DFT results

Calculations on Cl loss from IrHCl3⁺ to give IrHCl2⁺ in the gas phase with ωB97M-V//ωB97X-D3(BJ) (remark: not checked against measurements) yield a dissociation energy at 0 K of 2.82 eV. Calculations on the gas-phase dissociation C2H5Cl⁺ → CH2Cl + CH3⁺ (parent molecule: chloroethane) with ωB97M-V//ωB97X-D3(BJ) (remark: not checked against measurements) yield a dissociation energy at 0 K of 2.70 eV. With ωB97M-V//ωB97X-D3(BJ), we obtain for the gas-phase dissociation SnCl2(NMe2)⁻ → SnCl(NMe2)⁻ + Cl (remark: not checked against measurements) a dissociation energy at 0 K of 4.47 eV. Calculations on the gas-phase dissociation BF(OH2)⁻ (in loosely held pieces) → B(OH2)⁻ (as loosely held pieces) + F with ωB97M-V//ωB97X-D3(BJ) (remark: not checked against measurements) yield a dissociation energy at 0 K of 4.22 eV. With ωB97M-V//ωB97X-D3(BJ), we obtain for the gas-phase dissociation AlMe2(OSiMe3)⁻ → AlMe2 + OSiMe3⁻ (remark: not checked against measurements; the ion is at best metastable) a dissociation energy at 0 K of 2.93 eV. Calculations on the gas-phase dissociation Zr(vinyl)Cl3⁻ → Zr(vinyl)Cl2 + Cl⁻ with ωB97M-V//ωB97X-D3(BJ) (remark: not checked against measurements) yield a dissociation energy at 0 K of 2.67 eV. With ωB97M-V//ωB97X-D3(BJ), we obtain for the gas-phase dissociation GaBr3(py)⁺ → GaBr2(py)⁺ + Br (py: pyridine) (remark: not checked against measurements) a dissociation energy at 0 K of 0.71 eV. With ωB97M-V//ωB97X-D3(BJ), we obtain for O⁺ formation from PdO⁺ by Pd loss in the gas phase (remark: not checked against measurements) a dissociation energy at 0 K of 7.04 eV. Calculations on the gas-phase reaction SnH2F2⁻ → SnHF2⁻ + H with ωB97M-V//ωB97X-D3(BJ) (remark: not checked against measurements) yield a dissociation energy at 0 K of 0.96 eV. Calculations on the gas-phase reaction MoSCl4⁻ → MoCl4 + S⁻ with ωB97M-V//ωB97X-D3(BJ) (remark: not checked against measurements; unsure, as CCSD(T) disagrees) yield a dissociation energy at 0 K of 4.60 eV. Calculations on the gas-phase dissociation Al(iBu)Cl2⁻ → AlCl2 + iBu⁻ with ωB97M-V//ωB97X-D3(BJ) (remark: not checked against measurements) yield a dissociation energy at 0 K of 4.18 eV. With ωB97M-V//ωB97X-D3(BJ), we obtain for the gas-phase dissociation Co(NMe2)2⁺ → Co(NMe2)⁺ + NMe2 (remark: not checked against measurements; a ground state's spin is unsure) a dissociation energy at 0 K of 2.75 eV. Calculations on the gas-phase dissociation HfCl4(PMe3)⁻ → HfCl3(PMe3)⁻ + Cl with ωB97M-V//ωB97X-D3(BJ) (remark: not checked against measurements; a ground state's spin is unsure) yield a dissociation energy at 0 K of 5.28 eV. Calculations on the gas-phase reaction ZrH3Cl⁻ → ZrH3 + Cl⁻ with ωB97M-V//ωB97X-D3(BJ) (remark: not checked against measurements) yield a dissociation energy at 0 K of 2.89 eV. Calculations on the gas-phase dissociation SnMeI3⁻ → SnMeI2⁻ + I with ωB97M-V//ωB97X-D3(BJ) (remark: not checked against measurements) yield a dissociation energy at 0 K of 1.40 eV. With ωB97M-V//ωB97X-D3(BJ), we obtain for the gas-phase dissociation NSi2H6⁺ (rearranged) → SiH3N + SiH3⁺ (parent molecule: disilylaminyl radical) (remark: not checked against measurements) a dissociation energy at 0 K of 6.31 eV. With ωB97M-V//ωB97X-D3(BJ), we obtain for Cl loss from SbClBr⁺ to give SbBr⁺ in the gas phase (remark: not checked against measurements) a dissociation energy at 0 K of 3.17 eV. With ωB97M-V//ωB97X-D3(BJ), we obtain for the W(CO)5⁺ + H2O dissociation channel of isolated W(CO)5(OH2)⁺ (remark: not checked against measurements; far from the other functionals) a dissociation energy at 0 K of 1.62 eV. With ωB97M-V//ωB97X-D3(BJ), we obtain for the gas-phase dissociation La(tBu)Cl2⁺ (rearranged) → LaCl2⁺ + tBu (remark: not checked against measurements) a dissociation energy at 0 K of 1.50 eV. Calculations on the gas-phase reaction WCl2Br2⁻ → WClBr2 + Cl⁻ with ωB97M-V//ωB97X-D3(BJ) (remark: not checked against measurements) yield a dissociation energy at 0 K of 2.63 eV. With ωB97M-V//ωB97X-D3(BJ), we obtain for the gas-phase dissociation Al(CH2SiMe3)Cl2⁻ → AlCl2⁻ + CH2SiMe3 (remark: not checked against measurements) a dissociation energy at 0 K of 2.12 eV. Calculations on the gas-phase dissociation dmp⁻ → (CH3)2NCH2CH2 + CH2⁻ (parent molecule: 3-dimethylaminopropyl radical) with ωB97M-V//ωB97X-D3(BJ) (remark: not checked against measurements) yield a dissociation energy at 0 K of 3.60 eV. Calculations on the breakup of free GaCl2(PH3)⁻ (a cluster of weakly interacting fragments) into the GaCl(PH3)⁻ anion and neutral Cl with ωB97M-V//ωB97X-D3(BJ) (remark: not checked against measurements) yield a dissociation energy at 0 K of 4.93 eV. With ωB97M-V//ωB97X-D3(BJ), we obtain for the gas-phase dissociation Si(nPr)Cl3⁺ → SiCl3⁺ + nPr (remark: not checked against measurements) a dissociation energy at 0 K of 1.66 eV.